CsZn2SnP3 [P42/mmc] by HSE => calculated least direct gap 0.43 eV
beta-As2Te3 (0001) surface by r²SCAN+rVV10 => ionization potential 5.0 eV
CsBa2I5 [Cmcm, no. 63], temperature: 300 by Boltzmann equation in PET-MAD, on a structure that the potential relaxed and DFT didn't => mean width of the phonons, as a share of their frequency, at 300 K by the Boltzmann equation in a learned potential 7.04 %
HfAu4 [I4/m, no. 87] by GGA-PBEsol => bulk modulus 177 GPa
NiPtO3 [R3c, no. 161], double counting: following, kelvin: 600 by r²SCAN+DMFT at 600 K => magnetic ions' share of the states at the poorer edge of the gap by DMFT, taken as 0 if there is no gap or a wide band sets it 0.00 %
HfTa9Nb2C6 [P31m, no. 157] by r²SCAN, intrinsic part, bands filled at 300 K => spin Hall conductivity in r2SCAN -1200 ħ/e S/cm
ordered Sn0.125Ge0.75Si0.125 [I-42m, no. 121] by r²SCAN with the gap of HSE06, with independent particles => film's extinction coefficient k at 365 nm 2.16, film's refractive index n at 365 nm 4.21
Al2SiO5 [I41/amd, no. 141] by HSE => magnetic moment 0.0 μB/atom